Calculated properties

According to r2SCAN, wurtzite indium(III) antimonide has a B$_0$ of 43 GPa. When InSb (zincblende, F-43m) is measured, the bulk modulus is 47 GPa.